| Formula | Space group | Method | Cell volume per atom [Å³/atom] |
|---|---|---|---|
| triclinic CoNi3MgO8 | P-1, No. 2 | r²SCAN+U | 10.1 |
| RhIr2V3O12 | Imm2 | r²SCAN+U | 12.2 |
| tetragonal Be2GeSiN4 | I-4, No. 82 | r²SCAN | 8.8 |
| Ag2GeCl6 | P-31m | r²SCAN+rVV10 | 22.0 |
| tetragonal WTi3C4 | I4/mmm, No. 139 | r²SCAN | 10.1 |
| tetragonal Al7Os4Ge | P4mm, No. 99 | r²SCAN | 13.9 |
| Li2HgSiTe4 | I-42m | r²SCAN+rVV10 | 29.9 |
| trigonal Be5Cu5Pd2 | P-3m1, No. 164 | r²SCAN | 10.5 |
| tetragonal TiCrN2 | I41/amd, No. 141 | r²SCAN | 9.2 |
| triclinic Na6Fe3P4O16 | P-1, No. 2 | r²SCAN+U | 11.3 |
| orthorhombic Os2Pa | C2221, No. 20 | r²SCAN | 17.9 |
| Ti4TaN3 | Cmcm | r²SCAN | 11.6 |